{"formula": "Co1 Mn1", "sg": "Pmma", "case": "at 2 GPa", "xc": "HSE", "lowest optical phonon at the zone centre (negative if imaginary) [cm⁻¹]": 163.1}
{"formula": "Ni3 Ti5", "sg": "P4/mmm", "xc": "GGA-PBEsol", "lowest optical phonon at the zone centre (negative if imaginary) [cm⁻¹]": 80.23}
{"formula": "Lu2BiAsO8", "sg": "C2", "xc": "r²SCAN", "lowest optical phonon at the zone centre (negative if imaginary) [cm⁻¹]": 69.04, "mean electronic relative permittivity": 4.624, "long-wavelength refractive index (mean over directions)": 2.150}
{"formula": "Sc2AlGaN4", "sg": "C2/m", "case": "-1.2% biaxial strain in the (001) plane", "xc": "GGA-PBEsol", "lowest optical phonon at the zone centre (negative if imaginary) [cm⁻¹]": 160.4, "mean electronic relative permittivity": 8.413, "long-wavelength refractive index (mean over directions)": 2.901}
{"formula": "SrYPt2", "sg": "Amm2", "xc": "GGA-PBEsol", "lowest optical phonon at the zone centre (negative if imaginary) [cm⁻¹]": 67.49, "electron-phonon coupling constant λ": 0.203, "electrons' mean free path at 300 K [nm]": 12.22}
{"formula": "Cl1 O3 Rb1", "sg": "R3m", "xc": "GGA-PBEsol", "lowest optical phonon at the zone centre (negative if imaginary) [cm⁻¹]": 74.19}
{"formula": "VRh3", "sg": "Pm-3m", "case": "+1.2% uniaxial strain along [001]", "xc": "GGA-PBEsol", "lowest optical phonon at the zone centre (negative if imaginary) [cm⁻¹]": 121.7}
{"formula": "Al1 In5", "sg": "C2/m", "xc": "GGA-PBEsol", "lowest optical phonon at the zone centre (negative if imaginary) [cm⁻¹]": 15.78}
{"formula": "Sc1 Se2 Tl1", "sg": "P6₃/mmc", "xc": "PET-OMAD-S (machine-learned potential)", "lowest optical phonon at the zone centre (negative if imaginary) [cm⁻¹]": 34.76, "mean lattice thermal conductivity at 300 K [W/(m K)]": 1.608, "lattice thermal conductivity across the c axis at 300 K [W/(m K)]": 1.794, "lattice thermal conductivity along the c axis at 300 K [W/(m K)]": 1.236, "mean lattice thermal conductivity at 300 K with a single isotope of each element [W/(m K)]": 1.612}
{"formula": "Cr1 Nb6", "sg": "C2/m", "case": "+1% [100] uniaxial strain", "xc": "HSE", "lowest optical phonon at the zone centre (negative if imaginary) [cm⁻¹]": 84.19}
{"formula": "S1 Se1 Te2 Zn4", "sg": "Cm", "case": "-1.5% [010] uniaxial strain", "xc": "HSE", "lowest optical phonon at the zone centre (negative if imaginary) [cm⁻¹]": 50.64}
{"formula": "Ge1 Li2 Se2 Te1", "sg": "Imm2", "case": "under biaxial strain of +3% in the (001) plane", "xc": "GGA-PBEsol", "lowest optical phonon at the zone centre (negative if imaginary) [cm⁻¹]": 54.99}
{"formula": "C2 S1 Sc4 Se1", "sg": "P6̄m2", "xc": "PET-OMAD-S (machine-learned potential)", "lowest optical phonon at the zone centre (negative if imaginary) [cm⁻¹]": 109.5}
{"formula": "As1 Ga2 N1", "sg": "P3m1", "case": "under biaxial strain of +1% in the (112̄0) plane", "xc": "GGA-PBEsol", "lowest optical phonon at the zone centre (negative if imaginary) [cm⁻¹]": 47.51}
{"formula": "Hg1 La1 Mg2 P3", "sg": "P6₃/mmc", "case": "+2.4% [112̄0] uniaxial strain", "xc": "optPBE-vdW", "remark": "doubtful: differences from other cells or methods may come from unequal k-meshes, smearings or other settings", "lowest optical phonon at the zone centre (negative if imaginary) [cm⁻¹]": 21.18}
{"formula": "Ge1 O4 Sn1", "sg": "Pmmm", "case": "+1.5% [100] uniaxial strain", "xc": "MACE-MPA-0 (machine-learned potential)", "lowest optical phonon at the zone centre (negative if imaginary) [cm⁻¹]": 90.86}